crystal; symmetry; case; functional; remark; result; expt.
Pb4Bi2S7 (lead bismuth sulfide); R-3m, no. 166; -; r²SCAN+rVV10; -; "G 26 GPa; Young's modulus E 65 GPa"; -
Ca7Ni12ReO32 (calcium nickel rhenium oxide); Cm, no. 8; -; r²SCAN+U; -; "G 52 GPa; Young's modulus E 136 GPa"; -
CaZn5; P6/mmm; -; RPBE; relaxed again to a volume 10% larger than its try's; RPBE adsorption energy difference ΔE_Cl − ΔE_OH -0.69 eV; -
intermetallic PrAg8Al4 (110) surface; I4/mmm, no. 139; -; DFT (r2SCAN); -; surface energy σ 1.19 J m⁻²; -
hcp Zn; P63/mmc; (10-10) surface; r²SCAN+rVV10; -; surface energy σ 1.01 J m⁻²; Zn (P63/mmc): mean surface energy 0.83 J/m² (at melting point)
iridium trioxide; R-3c, no. 167; sulfur in an interstitial position; DFT (r2SCAN); -; "partial atomic volume of a single added S atom 29.9 Å^3; change in total magnetic moment of the cell on adding one S atom 0.30 μ_B"; -
Ag2HgSnSe2S2; C2; -; HSE06+D3; -; magnetization M 0.00 μB/atom; -
MnGe2Se4; P21/m; -; hybrid DFT (HSE06); -; computed min. direct gap 1.21 eV; -
cadmium germanium phosphide chalcopyrite; -; -; hybrid DFT (HSE06); -; magnetization M 0.00 μB/atom; -
CaEu2Ga; P4/mmm; -; r²SCAN+rVV10; -; E_form -0.30 eV per atom; -
intermetallic LaCr4Al8; I4/mmm, no. 139; -; DFT (r2SCAN); -; E_form -0.29 eV per atom; -
PSY2; R-3m, no. 166; -; r²SCAN+rVV10; -; "crystal density 4.57 g/cm3; E_hull (compound itself excluded from the hull) -4 meV per atom; cohesion energy 6.00 eV per atom; density of states at the Fermi level 0.31 per eV per atom"; -